Calculated properties

DFT-HSE06 gives a sheet of AlCl3 (space group C2/m) (1 layer) a valence band maximum below the vacuum level of 8.87 eV.
DFT-PBEsol predicts that monoclinic hafnium dioxide (space group P2_1/c, No. 14) has a theoretical largest spacing between adjacent energy levels near the Fermi level of 3.958 eV and a theoretical HOMO-LUMO energy gap ΔE_HL of 3.958 eV. In experiments on it, the band gap is 5.8 eV (monoclinic).